First-principles data

| crystal | symmetry | method | result |
|---|---|---|---|
| monoclinic Sn4Te2SeS | P2/m, no. 10 | r2SCAN+rVV10 | nearest neighbours (Sn–S) 2.94 Å; nearest neighbours (Sn–Se) 2.99 Å; nearest neighbours (Sn–Te) 3.12 Å |
| rhombohedral Bi8AuPt3 | R-3, no. 148 | r2SCAN+rVV10 | plasma frequency 3.76 eV; rms Fermi velocity 6.36 ×10⁵ m/s; resistivity times mean free path 23.8 ×10⁻¹⁶ Ω m²; lowest plasma frequency 3.73 eV; highest plasma frequency 3.81 eV; resistivity times mean free path along best axis 23.6 ×10⁻¹⁶ Ω m² |